Calculated properties

According to DFT (r2SCAN), an O atom (bonded to 1 In and 2 Ga; 3.04 Å from the defect) at interstitial H (charge -1; as H on metal; nearest metals In at 1.8 Å, In at 1.9 Å, Zn at 2.6 Å, Ga at 2.8 Å and In at 3.4 Å) in InGaZnO4 (amorphous, low density, 5.24 g/cm³) (remark: such values missed their lab check; a learned potential made the glass; usually not the lowest form at this charge; includes a lasting rearrangement of the glass) has a nuclear quadrupole coupling constant C_Q of ¹⁷O of 4.75 MHz and an EFG asymmetry parameter η of 0.39.